Calculated properties

compound, space group, case, theory, remark, result
CoIr2Zr, P4/mmm, "ε_biax = -3.6% in the (100) plane, all other strains zero", WC, "doubtful: the average over energy may be far from the value at the Fermi level itself, and can even change the other way", electronic density of states near the Fermi level (within about 0.2 eV) 0.818 states/eV per atom
Mo4NbW2, I4mm, -, LDA+SOC, -, electronic density of states near the Fermi level (within about 0.2 eV) 0.478 states/eV per atom
Ag2AuGaF6, C2/m, -, HSE06, -, effective mass of electrons 0.82 m_e
Co6RhRu3, P3m1, "ε_[1-100] = +4.5%, uniaxial", HSE06, -, electronic density of states near the Fermi level (within about 0.2 eV) 0.462 states/eV per atom; spin polarization near E_F -16.80 %; largest atomic spin magnetic moment 2.228 μ_B
C18H16N2O4, P-1, biaxially strained by -2% in the (100) plane, rVV10, -, E(ε) − E(0) 0.388 meV atom⁻¹; mean in-plane stress σ_∥ (positive = tensile) -0.370 GPa
MnPb4Se2Te3, I4mm, biaxially strained by -1.2% in the (001) plane, PBEsol, not the ground state, V/N 29 Å3/atom
Ni2SbSn, P-6m2, -, r2SCAN, -, ΔH_f -0.3 eV/atom
Cu2O4Sn, C2/m, -, MACE-MPA-0 (machine-learned potential), -, ΔH_f -1.0 eV/atom
ordered W0.5Mo0.5Se2, P-6m2, "P-6m2 configuration, 50% heteroatomic pairs", HSE06+D3, -, crystallographic density D_x 8.139 g/cm3; ⟨d_NN⟩ 2.510 Å; unit cell dimension a 6.537 Å; c-axis length 13.14 Å
C3Cu2S3, P-1, under 12 GPa pressure, r2SCAN, -, crystallographic density D_x 4.499 g/cm3; ⟨d_NN⟩ 1.729 Å; minimum distance from S to its nearest neighbors 1.721 Å; d_max from S to its first coordination shell 1.730 Å; volume change -18.69 %
Cd5MgTe7Zn, R3m, -, PET-OMAD-S (machine-learned potential), -, shear modulus (VRH average) 13.57 GPa; Hill-averaged Young's modulus 36.60 GPa; C11 61.24 GPa; C12 30.10 GPa; C13 27.61 GPa; C33 68.26 GPa
As4Ga3In3P2, P3m1, "ε_biax = +2.4% in the (11-20) plane, all other strains zero", r2SCAN, -, E(ε) − E(0) 13.25 meV atom⁻¹; mean in-plane stress σ_∥ (positive = tensile) 3.529 GPa